Calculated properties

| Formula | Space group | Theory | Field gradient Vzz (B) [×10²¹ V/m²] | Field gradient's asymmetry (B) | Quadrupole coupling size (B) [MHz] | Highest NQR line (B) [MHz] |
|---|---|---|---|---|---|---|
| Zr6BCl14 | No. 64 | r²SCAN | -0.186 | 0.06 | 0.183 | 0.091 |